First-principles data

With r2SCAN+D3(BJ), we obtain for trigonal Ga3Se2S in P3m1 (+0.75% (0001) biaxial strain) a calculated direct band gap of 1.257 eV.
Calculations on tetragonal Li8Ge in I4/mmm with r2SCAN yield a formation energy from the elements of -0.16 eV per atom.
Calculations on monoclinic W5Te8 in C2/m with PBEsol yield a volume per atom of 23.2 Å³ per atom.
Calculations on rhombohedral SnAl2MnO6 in R3 with PBEsol yield a magnetization M of 0.50 μB per atom.